DFT results

a perovskite cell of 8 SrTiO3 units with 3 of its strontium atoms replaced by calcium (single quasirandom atomic arrangement, relaxed to σij = 0) was studied in LDA (remark: not checked against measurements; the perovskite cell's tilts and polarity may come from its cation order), where its E_form from 0.625 perovskite-type SrTiO3 and 0.375 perovskite-type CaTiO3 equals 68.9 meV per formula unit.

Within DD-PBE0 on r2SCAN geometries, interstitial Sn in a-SiOₓ with stoichiometry parameter x = 1.5 (cell average, taking the minimum-energy configuration from each cell) (remark: not checked against measurements; the glass is a bond-switching model) is found to have a transition level ε(+2/+1) measured from the VBM of 1.48 eV and a transition level ε(+1/0) measured from the VBM of 2.74 eV.

La2Rh2Cd in P4/mbm (r2SCAN structure) was studied in HSE06 + Boltzmann transport with a constant mean free path (remark: the same calculation in r2SCAN missed its lab check), where its Hall carrier concentration nH at 295 K (from the magnitude of the mean RH) equals 1.84 ×10²² cm⁻³ and its μ_Hall/ℓ (T = 295 K, MFP ℓ in nm) equals 1.53 cm2/V·s.

Within r2SCAN+rVV10, wz-Al0.67Sc0.33N:Ca,Si with 4.17% Ca and 4.17% Si as percentages of all cation sites (fully relaxed, single Al28Sc16Si2Ca2N48 SQS) is found to have an effective coordination number of aluminum of 3.9, a mean Al bond length of 1.910 Å, an effective coordination number of scandium of 4.0, a mean Sc bond length of 2.074 Å, an effective coordination number of silicon of 3.9 and a mean Si bond length of 1.785 Å.

an isolated pair of neutral He and In atoms (lowest electronic state found, relative to the separate atoms) was studied in scalar-relativistic LDA (remark: not checked against measurements), where its interaction energy at a separation of 0.3 Å equals 861.2 eV, its interaction energy at a separation of 0.35 Å equals 593.5 eV, its interaction energy at a separation of 0.4 Å equals 418.7 eV, its interaction energy at a separation of 0.45 Å equals 302.9 eV, its interaction energy at a separation of 0.5 Å equals 224.6 eV and its interaction energy at a separation of 0.6 Å equals 131.8 eV.

Within ωB97M-V//ωB97X-D3(BJ), dissociative electron ionisation of an isolated OsO3F2 molecule giving neutral OsO3F, F⁺ and 2 outgoing electrons (remark: not checked against measurements) is found to have a reaction threshold energy from thermochemistry at 0 K of 20.28 eV.

w-Al0.75Sc0.25N with Be at 18.8% of the metal sites and charge-balancing vacancies at 6.25% of the N sites (single-domain, fully relaxed Al27Sc12Be9N45 supercell, one special quasi-random structure) was studied in GGA-PBEsol (remark: the same calculation in r2SCAN+rVV10 missed its lab check), where its piezo coefficient d33 equals 36.9 pm/V, its piezo coefficient d31 equals -13.2 pm/V, its piezo coefficient d15 equals -1.1 pm/V and its effective thin-film piezoelectric constant d33,f, clamped in plane, along c equals 17.25 pm/V.

Within harmonic transition-state theory on optB88-vdW//rev-vdW-DF2, CH2CHCHCH2* + O* → CH2CHCHCH* + OH* on Ru(10-11) (remark: the same calculation in rev-vdW-DF2 missed its lab check on barriers) is found to have a log₁₀(k1/s⁻¹), forward step, per site with θ = 1 for each adsorbed reactant, T = 200 °C of 0.4, a log₁₀(k1/s⁻¹), forward step, per site with θ = 1 for each adsorbed reactant, T = 300 °C of 2.7, a log₁₀(k1/s⁻¹), forward step, per site with θ = 1 for each adsorbed reactant, T = 400 °C of 4.3 and a log10(k_rev/s⁻¹) at 300 °C, per site at unit coverages of 4.7.